Simulation summary

PBEsol predicts that CoNi5Cu4 in P4/mmm (-1.6% uniaxial strain along [100]) (remark: doubtful) has a spin polarization P close to the Fermi level of -32.62 %.